Simulation summary

amorphous SiOCN (hydrogen content 11 at.%, cell composition Si<sub>40</sub>O<sub>40</sub>N<sub>18</sub>C<sub>10</sub>H<sub>14</sub>), reaction Si-N + CH3OH → Si-OCH3 + H-N of one molecule with one Si-N bond, at a single typical bond 1.78 Å long, where the attacked Si has 1 Si–O, 2 Si–N and 1 Si–C bonds and the leaving N has 3 N–Si bonds, the reacting one at 109° and 126° to the others | transition-state theory on r2SCAN+rVV10 (remark: not checked against measurements; the glass is a bond-switching model; the attacked bond doesn't fully break; a higher saddle may lie on the way; no tunnelling or back reaction) | log10 of the attempt frequency in s⁻¹ at 25 °C, including the zero-point energy factor 14.0 | log10 of the reaction rate constant k in s⁻¹ at 400 °C, starting from the molecular precursor state beside the bond -4.5 | base-10 logarithm of the per-bond reaction rate in s⁻¹ under equilibrium with the gas phase (p = 1 bar, T = 400 °C) -12.6 | log10 of the attempt frequency in s⁻¹ at 400 °C, including the zero-point energy factor 12.9 | log10 of the reaction rate constant k in s⁻¹ at 900 °C, starting from the molecular precursor state beside the bond 2.6 | base-10 logarithm of the per-bond reaction rate in s⁻¹ under equilibrium with the gas phase (p = 1 bar, T = 900 °C) -5.7
non-crystalline GeS<sub>2</sub>, reaction Ge-S + NH3 → Ge-NH2 + H-S of one molecule with one Ge-S bond, one bond chosen as representative, 2.22 Å long, coordination 4 S at the attacked Ge and 2 Ge at the leaving S, angle at that S 100° | transition-state theory on r2SCAN+rVV10 (remark: not checked against measurements; a learned potential made the glass; other bonds change too; the highest of 2 saddles; includes the molecule's move from another atom, where it may react more easily; no tunnelling or back reaction) | log10 of the attempt frequency in s⁻¹ at 25 °C, including the zero-point energy factor 13.3 | log10 of the reaction rate constant k in s⁻¹ at 400 °C, starting from the molecular precursor state beside the bond 3.9 | log10 of the attempt frequency in s⁻¹ at 400 °C, including the zero-point energy factor 12.9 | log10 of the reaction rate constant k in s⁻¹ at 900 °C, starting from the molecular precursor state beside the bond 7.6 | log10 of the attempt frequency in s⁻¹ at 900 °C, including the zero-point energy factor 12.8